DFT results

r²SCAN predicts that an SnS-type monolayer of SnSiSSe (Si and Se above, Sn and S below) (relaxed from a polar start) (remark: not checked against measurements; the polarization's branch is taken from another method; another form is lower than the polar one) has an in-plane 2D polarization of 513 pC/m and an effective charge per metal atom averaged over the polar displacement of 4.1 e.